{"formula": "Mg₈SeTe₇", "sg": "R3m", "xc": "r2SCAN meta-GGA", "formation energy from the elements [eV/atom]": -1.1}
{"formula": "WZrTe4", "sg": "Cmm2", "xc": "HSE06 hybrid DFT", "density of states within about 0.2 eV of the Fermi energy [states/eV per atom]": 0.245}
{"formula": "MoPt₄Ni₃", "sg": "I4/mmm", "xc": "r2SCAN meta-GGA", "density of states within about 0.2 eV of the Fermi energy [states/eV per atom]": 1.284}
{"formula": "Zn₂MoO₅", "sg": "C2", "xc": "CHGNet 0.3.0 (machine-learned potential)", "remark": "without LO-TO splitting", "top zone-centre optical mode [cm-1]": 720}
{"formula": "VCrPt6", "sg": "P4/mmm", "case": "+0.75% biaxial strain in the (001) plane", "xc": "DFT-LDA", "magnetic moment [μB/atom]": 0.5}
{"formula": "CmSi₂", "sg": "I4₁/amd", "xc": "DFT (PBEsol)", "magnetic moment [μB/atom]": 2.1}
{"formula": "CoIrGe2", "sg": "P21", "case": "-0.8% uniaxial strain along [001]", "xc": "DFT (PBEsol)", "volume per atom [Å³/atom]": 13}
{"formula": "HfGeO₄", "sg": "Cmmm", "case": "-3.6% biaxial strain in the (100) plane", "xc": "r²SCANh", "optical reflectivity at a wavelength of 589 nm [%]": 11.10, "RI at 589 nm": 1.999, "optical extinction coefficient at a wavelength of 589 nm": 0.000, "RI at 193 nm": 2.397, "optical extinction coefficient at a wavelength of 193 nm": 0.142}